DFT results

formula; system; functional; remark; Al 2p core-level binding energy referenced to EF and calibrated against one experimental peak [eV]
metal-insulator-metal structure with W(110) electrodes and an amorphous Al2O3 dielectric; "Al atom (bonded to 3 O at 1.87 to 1.97 Å and 3 W at 2.62 to 3.05 Å; 2.2 Å into the amorphous Al2O3 from the electrode's outer plane) in a stack"; PBEsol ΔSCF on r2SCAN geometries; "atoms' shifts narrowly missed their lab check; one small model of the interface; the stack has a lower, rebuilt form; the oxide's binding energies are probably too high"; 74.25